DFT results

| Crystal | Space group | Case | Theory | Remark | Result |
|---|---|---|---|---|---|
| PdBiS | P213 | neutral palladium vacancy, 24-atom cell, from the pure elements | rSCAN | doubtful: it includes the strain energy of another functional's geometry | formation energy E_f 1.1 eV |
| Zr4Sn2CN | P-3m1 | - | PET-OMAD-S (machine-learned potential) | - | E_f -1.1 eV per atom |